Simulation summary

Q: What does DFT-PBEsol give for ScMn2 (space group Fd-3m)?
A: The spin polarisation near the Fermi level is 19.65 %, the shear modulus (Hill average) is 47.68 GPa, the Young's modulus (Hill average) is 131.8 GPa, the elastic constant C11 is 236.3 GPa, the elastic constant C12 is 160.3 GPa and the elastic constant C44 is 55.50 GPa.

Task: estimate the DFT-PBEsol result for CePt2Zn3 (space group P6/mmm).
Answer: spin polarisation near the Fermi level 50.23 %

Q: What does DFT-r2SCAN give for Sc2FeVO6 (space group R3)?
A: The spin polarisation near the Fermi level is -11.49 % and the largest spin moment on one atom is 3.964 μB.

Task: estimate the DFT-r2SCAN result for V4O9 (space group Pnma) (+1.5% uniaxial strain along [010], other dimensions held).
Answer: spin polarisation near the Fermi level 94.33 %, largest spin moment on one atom 1.013 μB, energy relative to the unstrained cell 2.536 meV/atom and uniaxial stress, positive in tension 4.713 GPa

Q: What does DFT-r2SCAN give for FeCo2Ga3 (space group P4/mmm) ((001) in-plane biaxial strain of +2%)?
A: The spin polarisation near the Fermi level is -12.37 % and the largest spin moment on one atom is 1.944 μB.

Q: What does DFT-r2SCAN give for Cs2KTiF6 (space group Fm-3m) ((111) in-plane biaxial strain of -1.5%)?
A: The spin polarisation near the Fermi level is 100 %, the largest spin moment on one atom is 0.902 μB and the mean in-plane stress, positive in tension is -0.820 GPa.

Q: What does WC give for CrP (chromium phosphide) (space group I4_1md) (lattice parameters set to VP values) (remark: doubtful)?
A: The spin polarisation near the Fermi level is 12.99 %.

Q: What does DFT-r2SCAN give for UPdSb (space group P6_3/mmc)?
A: The spin polarisation near the Fermi level is 44.55 % and the largest spin moment on one atom is 2.537 μB.

Task: estimate the DFT-r2SCAN result for AgTlRuF6 (space group F-43m).
Answer: spin polarisation near the Fermi level -100 % and largest spin moment on one atom 1.533 μB

Task: estimate the rMS-RPBEl result for NaAu3MnTe4 (space group P-43m) (lattice parameters set to NaAu3TiTe4 values).
Answer: spin polarisation near the Fermi level 24.11 % and largest spin moment on one atom 3.813 μB

Q: What does DFT-PBEsol give for Fe2Mn3Pt2Ni (space group Pmm2)?
A: The spin polarisation near the Fermi level is 19.77 % and the largest spin moment on one atom is 2.836 μB.

Q: What does DFT-r2SCAN give for TiVMo2O6 (space group R3) (+2% [0001] uniaxial strain) (remark: doubtful)?
A: The spin polarisation near the Fermi level is -36.35 % and the energy relative to the unstrained cell is 2.305 meV/atom.

Task: estimate the DFT-PBEsol result for CoPt7 (space group Fm-3m) ((001) in-plane biaxial strain of +1%).
Answer: spin polarisation near the Fermi level -33.66 %, largest spin moment on one atom 2.080 μB, magnetocrystalline anisotropy (positive for an easy axis) -0.026 meV/atom, magnetocrystalline anisotropy per volume (positive for an easy axis) -0.288 MJ/m³, orbital moment of the most magnetic element 0.036 μB and energy relative to the unstrained cell 2.875 meV/atom

Task: estimate the DFT-r2SCAN result for HfFePd6 (space group P4/mmm) (remark: not the ground state).
Answer: spin polarisation near the Fermi level -25.11 % and largest spin moment on one atom 3.660 μB

Q: What does MS-PBEl give for BaFe2SnO6 (space group P4/mmm)?
A: The spin polarisation near the Fermi level is 10.38 % and the largest spin moment on one atom is 3.203 μB.

Task: estimate the v2-sregTM result for NdAuAl (space group P-62m).
Answer: spin polarisation near the Fermi level 60.91 % and largest spin moment on one atom 2.962 μB

Q: What does rVV10 give for CrGeO3 (space group Pmma) (magnetic ordering: ferromagnetic) (remark: doubtful)?
A: The spin polarisation near the Fermi level is 60.59 %.

Q: What does DFT-PBEsol give for TiAg2Al (space group P4/mmm) (remark: doubtful)?
A: The spin polarisation near the Fermi level is 3.07 %.

Task: estimate the DFT-PBEsol result for L12 CoNi3 (space group Pm-3m).
Answer: spin polarisation near the Fermi level -80.90 % and largest spin moment on one atom 1.662 μB
When CoNi3 (Fm-3m) is measured, the ordered moment is 1.9 μB (for Co, neutron diffraction).

Task: estimate the DFT-PBEsol result for Nb3VO6 (space group P6_322).
Answer: spin polarisation near the Fermi level 97.84 % and largest spin moment on one atom 1.897 μB

Q: What does DFT-PBEsol give for TiTaCr2C4 (space group R-3m) (lattice parameters set to ZrTaCr2C4 values)?
A: The spin polarisation near the Fermi level is 47.42 %.

Task: estimate the DFT-PBEsol result for Co2Cu5Ni5 (space group C2/m) (+1.5% biaxial (001) strain at constant perpendicular cell length).
Answer: spin polarisation near the Fermi level -54.25 %, largest spin moment on one atom 1.759 μB, energy relative to the unstrained cell 6.363 meV/atom and mean in-plane stress, positive in tension 6.068 GPa

Task: estimate the DFT-r2SCAN result for Tm2PdPtBi2 (space group P-4m2) (on the lattice of Tm2PdPtSb2).
Answer: spin polarisation near the Fermi level -81.33 % and largest spin moment on one atom 1.722 μB

Q: What does DFT-PBEsol give for Pt4NiCd (space group P4/mmm) (remark: doubtful)?
A: The spin polarisation near the Fermi level is -21.22 %, the magnetocrystalline anisotropy (positive for an easy axis) is -0.020 meV/atom and the magnetocrystalline anisotropy per volume (positive for an easy axis) is -0.219 MJ/m³.

Task: estimate the GAM result for DyAgCu3Au (space group R3m).
Answer: spin polarisation near the Fermi level -70.42 % and largest spin moment on one atom 4.496 μB

Q: What does DFT-PBEsol give for Ce2O2S (space group P-3m1) (remark: doubtful: the average over energy may be far from the value at the Fermi level itself, and can even change the other way)?
A: The spin polarisation near the Fermi level is 83.59 %.

Q: What does WC give for VCrMnGe (space group F-43m) (-1.2% [110] uniaxial strain) (remark: doubtful: differences from other cells or methods may come from unequal k-meshes, smearings or other settings)?
A: The spin polarisation near the Fermi level is -60.20 %, the largest spin moment on one atom is 1.214 μB, the magnetocrystalline anisotropy (positive for an easy axis) is -0.002 meV/atom and the magnetocrystalline anisotropy per volume (positive for an easy axis) is -0.026 MJ/m³.

Task: estimate the DFT-r2SCAN result for Ba2NiP2 (space group I4/mmm) (under 1 GPa).
Answer: spin polarisation near the Fermi level -65.43 % and largest spin moment on one atom 0.988 μB

Q: What does DFT-HSE06 give for CoAg2Cu (space group P4/mmm) (remark: doubtful)?
A: The spin polarisation near the Fermi level is -14.32 %.

Q: What does DFT-PBEsol give for AgNi2VS4 (space group P-42m)?
A: The spin polarisation near the Fermi level is -45.44 %, the largest spin moment on one atom is 0.495 μB, the magnetocrystalline anisotropy (positive for an easy axis) is 0.026 meV/atom, the magnetocrystalline anisotropy per volume (positive for an easy axis) is 0.214 MJ/m³ and the orbital moment of the most magnetic element is 0.054 μB.

Q: What does DFT-HSE06 give for MnWP2 (space group P6_3/mmc) (remark: doubtful)?
A: The spin polarisation near the Fermi level is 8.33 %.

Q: What does DFT-HSE06 give for Ba3Fe2GeO9 (space group P-3m1)?
A: The spin polarisation near the Fermi level is 28.25 % and the largest spin moment on one atom is 3.744 μB.